Simulation summary

Q: What does PBEsol ΔSCF on r2SCAN+rVV10 geometries give for a Ti atom (in C6H18N3O3Ti; bonded to 3 N, and to O of the surface) of the adsorbed product of the step O-Ti(NMe2)3* + O3 → O-Ti(NMe2)2(NMeCH2-OOOH)* (earlier: Ti(NMe2)4 binds at O-H and loses NMe2 as HNMe2) on hydroxylated (001) surface of anatase TiO₂ with 4.7 terminal OH groups per nm² (areal coverage of 0.78 per square nanometer) (remark: not checked against measurements; the real surface's full reconstruction is left out; the product may have lower forms; less sure for a transition metal in a compound)?
A: The core-level Ti 2p3/2 binding-energy shift (relative to Ti bonded to 4 N in gaseous Ti(NMe2)4) is 0.81 eV.

Task: estimate the HSE06-D3(BJ)//r2SCAN+rVV10 result for the etch step (*O)2SiF2 + HF(g) + NH3(g) → (*O)SiF3 + *OH + NH3(g) (HF breaking the Si-O back bond, with NH3 as the proton's relay; once the site has reacted with 1 HF) on α-quartz SiO2(10-10) with 7.6 vicinal silanols per nm² (1.31 nm² cell) (remark: r2SCAN+rVV10 missed its lab check on barriers; a lower path may exist; a proton is already shared or passed in the adsorbed state).
Answer: activation energy from the adsorbed state 1.18 eV

Task: estimate the DFT (r2SCAN) result for P-substituted ZnSe (F-43m, 3.12% P occupancy on the Se site, 6.9×10²⁰ cm⁻³) (non-SOC calculation, ordered array of neutral impurities, host at its undoped r2SCAN lattice constants) (remark: not checked against measurements).
Answer: VBM energy of the doped crystal relative to the pristine VBM, after alignment at the host cores 0.126 eV, retained spectral weight at the valence band maximum (VBM) 90 %, percentage contribution of phosphorus to the valence band maximum (VBM) 8.6 %, shift of the conduction band minimum on doping, referenced to the host atomic cores 0.081 eV, band-unfolding weight of the CBM state 99 % and P character of the CBM 1.5 %

Task: estimate the transition-state theory with Eckart tunneling on PBE0-D3(BJ)//ωB97X-D3(BJ) result for the gas-phase protolysis WO(OH)Cl3 + H2O → WO(OH)2Cl2 + HCl (remark: the same calculation in ωB97M-V missed its lab check on rates).
Answer: log₁₀[k_∞(100 °C)/(cm³ molec⁻¹ s⁻¹)] -14.0, log₁₀[k_∞(200 °C)/(cm³ molec⁻¹ s⁻¹)] -14.0, log₁₀[k_∞(300 °C)/(cm³ molec⁻¹ s⁻¹)] -13.9 and log₁₀[k_∞(400 °C)/(cm³ molec⁻¹ s⁻¹)] -13.9